First-principles data

At the r2SCAN level, In4N2PSb [No. 1] shows a lattice constant a of 3.831 angstrom, a b of 6.922 angstrom, a unit-cell parameter c of 7.052 angstrom, a density of 5.974 g/cc, a mean nearest-neighbour distance of 2.304 angstrom and an average distance between Sb and its 4 nearest neighbours of 2.752 angstrom. According to r2SCAN, an indium-for-tin substitution (In_Sn) (next to 4 Au and 2 Sb) in AuSn3Sb2 (gold tin antimonide) [No. 139] (sublattice concentration 1/15) has a lattice constant a of 4.235 angstrom, a unit-cell parameter c of 17.97 angstrom, an average distance from the dopant site to its 6 nearest neighbors of 3.048 angstrom and a relative change in mean atomic volume of -0.045 %. According to PBEsol, the Hf-Fe-Ni compound Hf6FeNi [No. 69] has a lattice constant a of 6.299 angstrom, a b of 6.300 angstrom, a unit-cell parameter c of 14.60 angstrom, a density of 13.59 g/cc, a mean nearest-neighbour distance of 2.797 angstrom and an average distance between Hf and its 4 nearest neighbours of 2.826 angstrom. At the r2SCAN level, Cd substituting for Ag in AgAl3As2Te2 [P-4m2] (1 in 4) shows a lattice constant a of 4.176 angstrom, a unit-cell parameter c of 12.28 angstrom, an average distance from the dopant site to its 4 nearest neighbors of 2.817 angstrom and a relative change in mean atomic volume of 0.696 %.